Simulation summary

crystal & symmetry & theory & result \\
\hline
Y6SnSe2S3 & C2/m & r2SCAN meta-GGA & interband ε2 (0.5 eV) 71; interband ε2 (0.75 eV) 32; interband ε2 (1 eV) 21; interband ε2 (1.25 eV) 14; interband ε2 (1.5 eV) 9.3; interband ε2 (2 eV) 7.3 \\
Ba3In2Ge3 & Cmcm & r2SCAN meta-GGA & interband ε2 (3 eV) 18; interband ε2 (5 eV) 5.1 \\
Ca3Zn4Si2 & C2/m & r2SCAN meta-GGA & interband ε2 (3 eV) 7.8; interband ε2 (5 eV) 6.2 \\
Fe5Co3 & Immm & r2SCAN meta-GGA & interband ε2 (0.5 eV) 26; interband ε2 (0.75 eV) 25; interband ε2 (1 eV) 22; interband ε2 (1.25 eV) 20; interband ε2 (1.5 eV) 20; interband ε2 (2 eV) 18 \\
HfMoC2 & R3m & r2SCAN meta-GGA & interband ε2 (0.5 eV) 7.8; interband ε2 (0.75 eV) 8.3; interband ε2 (1 eV) 7.2; interband ε2 (1.25 eV) 5.5; interband ε2 (1.5 eV) 8.4; interband ε2 (2 eV) 23 \\
LaFe2Si2 & I4/mmm & r2SCAN meta-GGA & interband ε2 (0.5 eV) 40; interband ε2 (0.75 eV) 31; interband ε2 (1 eV) 29; interband ε2 (1.25 eV) 22; interband ε2 (1.5 eV) 19; interband ε2 (2 eV) 18 \\
LaCuGaGe2 & I-4m2 & r2SCAN meta-GGA & interband ε2 (0.5 eV) 48; interband ε2 (0.75 eV) 36; interband ε2 (1 eV) 28; interband ε2 (1.25 eV) 25; interband ε2 (1.5 eV) 23; interband ε2 (2 eV) 23 \\
Mg2PtCu & Pmmm & r2SCAN meta-GGA & interband ε2 (3 eV) 7.1; interband ε2 (5 eV) 4.0 \\
Sc2CH2 & P-3m1 & r2SCAN meta-GGA & interband ε2 (0.5 eV) 0.00; interband ε2 (0.75 eV) 0.00; interband ε2 (1 eV) 0.15; interband ε2 (1.25 eV) 2.3; interband ε2 (1.5 eV) 7.6; interband ε2 (2 eV) 8.4 \\
Pd3Pt & Cmmm & r2SCAN meta-GGA & interband ε2 (0.5 eV) 91; interband ε2 (0.75 eV) 56; interband ε2 (1 eV) 44; interband ε2 (1.25 eV) 37; interband ε2 (1.5 eV) 30; interband ε2 (2 eV) 18 \\
Y4SnAsTe2 & P2/m & r2SCAN+rVV10 & interband ε2 (0.5 eV) 2.1; interband ε2 (0.75 eV) 2.1; interband ε2 (1 eV) 3.0; interband ε2 (1.25 eV) 6.2; interband ε2 (1.5 eV) 8.4; interband ε2 (2 eV) 8.8 \\
MnCoPtZn & F-43m & r2SCAN meta-GGA & interband ε2 (0.5 eV) 43; interband ε2 (0.75 eV) 23; interband ε2 (1 eV) 35; interband ε2 (1.25 eV) 29; interband ε2 (1.5 eV) 28; interband ε2 (2 eV) 23 \\
Ca2Pt4Al3 & Cmce & r2SCAN meta-GGA & interband ε2 (0.5 eV) 90; interband ε2 (0.75 eV) 71; interband ε2 (1 eV) 49; interband ε2 (1.25 eV) 30; interband ε2 (1.5 eV) 22; interband ε2 (2 eV) 13 \\
CaGa2 & P63/mmc & r2SCAN meta-GGA & interband ε2 (0.5 eV) 6.8; interband ε2 (0.75 eV) 4.0; interband ε2 (1 eV) 3.9; interband ε2 (1.25 eV) 17; interband ε2 (1.5 eV) 27; interband ε2 (2 eV) 52 \\
YMn6Ga2Sn4 & P6/mmm & r2SCAN meta-GGA & interband ε2 (0.5 eV) 84; interband ε2 (0.75 eV) 58; interband ε2 (1 eV) 44; interband ε2 (1.25 eV) 31; interband ε2 (1.5 eV) 25; interband ε2 (2 eV) 19 \\
Y3Cu2Au4 & C2/m & r2SCAN meta-GGA & interband ε2 (3 eV) 7.3; interband ε2 (5 eV) 5.6 \\
Zn12Sn & I4/mmm & r2SCAN meta-GGA & interband ε2 (0.5 eV) 238; interband ε2 (0.75 eV) 164; interband ε2 (1 eV) 102; interband ε2 (1.25 eV) 74; interband ε2 (1.5 eV) 50; interband ε2 (2 eV) 25 \\
La4Ni2Al5 & P2/m & r2SCAN meta-GGA & interband ε2 (3 eV) 12; interband ε2 (5 eV) 6.3 \\
VNiIr2 & P4/mmm & r2SCAN meta-GGA & interband ε2 (0.5 eV) 51; interband ε2 (0.75 eV) 62; interband ε2 (1 eV) 63; interband ε2 (1.25 eV) 55; interband ε2 (1.5 eV) 60; interband ε2 (2 eV) 53 \\
Ni5Al3 & Cmmm & r2SCAN meta-GGA & interband ε2 (3 eV) 8.6; interband ε2 (5 eV) 11 \\
NaCu3V4O12 & Im-3 & r2SCAN meta-GGA & interband ε2 (0.5 eV) 26; interband ε2 (0.75 eV) 14; interband ε2 (1 eV) 9.5; interband ε2 (1.25 eV) 6.5; interband ε2 (1.5 eV) 5.5; interband ε2 (2 eV) 7.8 \\
Ag4SnP10 & R3m & r2SCAN meta-GGA & interband ε2 (0.5 eV) 0.05; interband ε2 (0.75 eV) 0.07; interband ε2 (1 eV) 0.22; interband ε2 (1.25 eV) 2.4; interband ε2 (1.5 eV) 5.3; interband ε2 (2 eV) 6.2 \\
Pd6SnTeS & I4mm & r2SCAN meta-GGA & interband ε2 (3 eV) 7.0; interband ε2 (5 eV) 5.2 \\
Ni2Rh4GaAl & P4/mmm & r2SCAN meta-GGA & interband ε2 (0.5 eV) 9.1; interband ε2 (0.75 eV) 9.3; interband ε2 (1 eV) 25; interband ε2 (1.25 eV) 43; interband ε2 (1.5 eV) 41; interband ε2 (2 eV) 36 \\